Simulation summary

## Hf2Mn4Al3 (space group P-3m1), nonmagnetic calculation
DFT-PBEsol results
calculated Eg: 0.00 eV